First-principles data

compound  space group  case  method  remark  energy of formation [eV]
cubic GaP  -  neutral P self-interstitial, 32-atom cell, Ga-rich  PET-OMat-S+D3(BJ) (machine-learned potential)  -  4.3
GeSi5C6  No. 156  neutral Cu interstitial, 48-atom cell, from the pure elements  r2SCAN  -  6.1
Sr5Si3  Fmmm  neutral Si vacancy (8-fold site), 32-atom cell, Si-rich  PET-OMat-S (machine-learned potential)  -  1.5
Mg8S7Se  No. 156  neutral Mg-site vacancy (site 4 of 8), 48-atom cell, from the pure elements  PET-OMat-S (machine-learned potential)  -  5.6
MgHgZn3S5  No. 8  neutral Zn-site vacancy (site 3 of 3), 30-atom cell, from the pure elements  SCAN  doubtful: it includes the strain energy of another functional's geometry  4.3
W2RuIrO8  Cmm2  neutral O vacancy (site 1 of 4), 24-atom cell, from the pure elements  PBEsol  -  3.7
rock-salt CdS  Fm-3m  neutral S vacancy, 32-atom cell, Cd-rich  MACE-MPA-0+D3(BJ) (machine-learned potential)  -  1.0
WN  P63/mmc  neutral W vacancy (site 1 of 2), 32-atom cell, W-rich  PET-OMAD-S (machine-learned potential)  -  -1.1
SiGe  No. 44  neutral Si-site vacancy (site 4 of 5), 50-atom cell, Ge-rich  PBE  -  3.1
Co4Al3Fe  No. 229  neutral Co-site vacancy, 32-atom cell, from the pure elements  r2SCAN  -  1.8
In3Ga3As5Sb  P3m1  neutral Ga vacancy (site 1 of 3), 36-atom cell, from the pure elements  r²SCAN+D4  doubtful: it includes the strain energy of another functional's geometry  3.5
GeSi7  No. 6  neutral Ge-site vacancy (site 2 of 2), 32-atom cell, Ge-rich  PET-MAD-S 1.6 (machine-learned potential)  -  4.0
BaAg2As2  No. 139  neutral Ag on the As site, 25-atom cell, from the pure elements  PBE  -  0.3
WMoTe4  No. 187  neutral Te on the Mo site, 24-atom cell, from the pure elements  rev-vdW-DF2  -  3.3
Ga3AlAs3Sb  No. 6  neutral Sb self-interstitial, 32-atom cell, from the pure elements  PBEsol  doubtful  2.9
TaNbV2O10  No. 6  neutral vanadium-site vacancy (8-fold site), 28-atom cell, from the pure elements  PBE  doubtful  9.5
TiCu6Al  No. 25  neutral Cu on the Al site, 32-atom cell, from the pure elements  r2SCAN  doubtful: it includes the strain energy of another functional's geometry  1.0
Li2TaNbO6  No. 38  neutral O-site vacancy (next to 2 Li and 1 Ta), 30-atom cell, from the pure elements  PBEsol  doubtful: it includes the strain energy of another functional's geometry  5.7
kagome FeGe  -  neutral C interstitial, 36-atom cell, Ge-rich  r2SCAN  doubtful: it includes the strain energy of another functional's geometry  3.7
AlB2-type TiB2  No. 191  neutral N interstitial, 24-atom cell, Ti-rich  r2SCAN  -  4.8
Ge5SiN8  No. 216  neutral N-site vacancy (next to 3 Ge and 1 Si), 28-atom cell, from the pure elements  MACE-MPA-0 (machine-learned potential)  -  3.0
HfTiZr2Si4O16  No. 5  neutral Si-site vacancy (site 1 of 3), 24-atom cell, from the pure elements  AM05  doubtful: it includes the strain energy of another functional's geometry  13.4
TaNb2C3  P2/m  neutral Nb vacancy (site 3 of 3), 24-atom cell, from the pure elements  PBE  doubtful: it includes the strain energy of another functional's geometry  4.6
B3Al3P5As  No. 25  neutral P on the Al site (next to 4 P), 24-atom cell, from the pure elements  r2SCAN  doubtful: it includes the strain energy of another functional's geometry  3.1
Li2Mo6P3Cl3  No. 6  neutral Mo-site vacancy (site 2 of 6), 28-atom cell, from the pure elements  PBEsol  doubtful: it includes the strain energy of another functional's geometry  1.1
Ta2Se3S  No. 156  neutral S on the Se site (site 3 of 3), 24-atom cell, from the pure elements  LDA  doubtful: it includes the strain energy of another functional's geometry  -0.6
Ba2SrTi3O9  No. 38  neutral O-site vacancy (site 1 of 6), 30-atom cell, from the pure elements  r2SCAN  doubtful: it includes the strain energy of another functional's geometry  5.8
GaNbS2Se2  Pm  neutral Ga vacancy, 24-atom cell, from the pure elements  MACE-MPA-0+D3(BJ) (machine-learned potential)  -  2.3
MgH2MoO5  No. 2  neutral Mg-site vacancy, 36-atom cell, from the pure elements  PBEsol  -  8.7
NaAg2  No. 227  neutral H interstitial, 24-atom cell, Ag-rich  r2SCAN  -  0.5
CdBe4SSe4  Imm2  neutral Se vacancy (3-fold site), 30-atom cell, from the pure elements  PBE+D3(BJ)  doubtful: it includes the strain energy of another functional's geometry  3.7
MnP-type PdSi  -  neutral Si-site vacancy, 32-atom cell, Si-rich  PBEsol  -  1.1